Simulation summary

crystal  space group  case  theory  result
MnCoB  Fmmm  (100) surface  DFT (r2SCAN)  work function 4.98 eV
Fe5Pt3  Cmmm  -  DFT (r2SCAN)  V/N 13.6 Å³ per atom